DFT results

r²SCAN gives the (001) surface plane of TaRu₂ (#62) a work function φ of 4.43 eV.

r²SCAN predicts that the (130) surface plane of YCu₄Si₂ (#65) has a work function φ of 4.06 eV.

r2SCAN+rVV10 gives the (010) surface plane of Ag₂GeTeSe₂ (#44) a work function φ of 4.97 eV.

r²SCAN gives the (310) surface plane of Nb₅Se₄ (#87) a work function φ of 3.89 eV.